Computed values

r2SCAN+rVV10+SOC gives a neutral vacant vanadium site (next to 8 V) in V₈Rh (space group I4/mmm) (27-atom host supercell) a density of states within about 0.4 eV of the Fermi level of 1.111 states/eV per atom.

r2SCAN+D3(BJ)+SOC predicts that CaAs₂ (001) (space group Pnma) (film 10.4 angstroms in thickness) (remark: doubtful: it includes the strain energy of another functional's geometry) has a surface energy of 0.93 J/m2.